Computed values

With ωB97M-V//ωB97X-D3(BJ), we obtain for the gas-phase dissociative electron attachment e⁻ + W(NtBu)(NMe2) → W(NMe2)⁻ + NtBu (remark: not checked against measurements; a ground state's spin is unsure) a thermodynamic threshold (T = 0 K) of 4.70 eV.
With ωB97M-V//ωB97X-D3(BJ), we obtain for the gas-phase ion-pair formation e⁻ + GaH2(OEt) → GaH(OEt)⁺ + H⁻ + e⁻ (remark: not checked against measurements) a thermodynamic threshold (T = 0 K) of 9.48 eV.
Calculations on the ionizing electron–Ir(SiH3)(CO)4 collision in the gas phase that yields the Ir(SiH3)(CO)3 cation, a neutral CO fragment and 2 free electrons with r²SCAN-D4//ωB97X-D3(BJ) (remark: not checked against measurements) yield a thermodynamic threshold (T = 0 K) of 9.76 eV.
With B2GP-PLYP-D3(BJ)//ωB97X-D3(BJ), we obtain for the gas-phase dissociative electron attachment e⁻ + iPr → CH3CH + CH3⁻ (parent molecule: isopropyl radical) (remark: not checked against measurements; a ground state's spin is unsure) a thermodynamic threshold (T = 0 K) of 4.18 eV.
Calculations on S⁺ fragment ion production via e⁻ + SeS2 → SeS + S⁺ + 2e⁻ in the gas phase with B2GP-PLYP-D3(BJ)//ωB97X-D3(BJ) (remark: not checked against measurements) yield a thermodynamic threshold (T = 0 K) of 12.33 eV.
With ωB97M-V//ωB97X-D3(BJ), we obtain for the gas-phase dissociative electron attachment e⁻ + IrCp(NCMe) → Ir(NCMe) + Cp⁻ (NCMe: acetonitrile) (remark: not checked against measurements) a thermodynamic threshold (T = 0 K) of 1.66 eV.
Calculations on the gas-phase dissociative electron attachment e⁻ + SnEt2Cl2 → SnEt2Cl + Cl⁻ with r²SCAN-D4//ωB97X-D3(BJ) (remark: not checked against measurements) yield a thermodynamic threshold (T = 0 K) of 0.43 eV.
Calculations on the gas-phase ion-pair formation e⁻ + BCl2(OSiMe3) → BCl2⁺ + OSiMe3⁻ + e⁻ with B2GP-PLYP-D3(BJ)//ωB97X-D3(BJ) (remark: not checked against measurements) yield a thermodynamic threshold (T = 0 K) of 10.87 eV.
With B2GP-PLYP-D3(BJ)//ωB97X-D3(BJ), we obtain for the gas-phase dissociative electron attachment e⁻ + GaH2(OH) → GaH(OH) + H⁻ (remark: not checked against measurements) a thermodynamic threshold (T = 0 K) of 2.77 eV.
With ωB97M-V//ωB97X-D3(BJ), we obtain for CF3⁻ formation from AlH(CF3) by gas-phase DEA with loss of neutral AlH (remark: not checked against measurements) a thermodynamic threshold (T = 0 K) of -0.03 eV.
With B2GP-PLYP-D3(BJ)//ωB97X-D3(BJ), we obtain for the gas-phase dissociative ionization e⁻ + Sc(OMe)2 → Sc(OMe)⁺ + OCH3 + 2 e⁻ (remark: not checked against measurements) a thermodynamic threshold (T = 0 K) of 10.97 eV.
With B2GP-PLYP-D3(BJ)//ωB97X-D3(BJ), we obtain for electron-attachment-induced dissociation of gaseous InBr into In⁻ and a neutral bromine atom (remark: not checked against measurements; an atom's spin-orbit lowering may be too small) a thermodynamic threshold (T = 0 K) of 3.68 eV.
With r²SCAN-D4//ωB97X-D3(BJ), we obtain for the gas-phase dissociative electron attachment e⁻ + Ti(NH2)(NMe2)2 → Ti(NH2)(NMe2)⁻ + NMe2 (remark: not checked against measurements) a thermodynamic threshold (T = 0 K) of 3.22 eV.
With CCSD(T)//ωB97X-D3(BJ), we obtain for the gas-phase ion-pair formation e⁻ + TiCpBr → TiCp⁺ + Br⁻ + e⁻ (remark: not checked against measurements) a thermodynamic threshold (T = 0 K) of 7.21 eV.
With r²SCAN-D4//ωB97X-D3(BJ), we obtain for the gas-phase dissociative ionization e⁻ + SnMe(OH)3 → SnMe(OH)2⁺ + OH + 2 e⁻ (remark: not checked against measurements) a thermodynamic threshold (T = 0 K) of 11.03 eV.
Calculations on dissociative electron ionisation of an isolated SiOClBr molecule into SiClBr⁺, atomic oxygen and 2 outgoing electrons with ωB97M-V//ωB97X-D3(BJ) (remark: not checked against measurements) yield a thermodynamic threshold (T = 0 K) of 14.79 eV.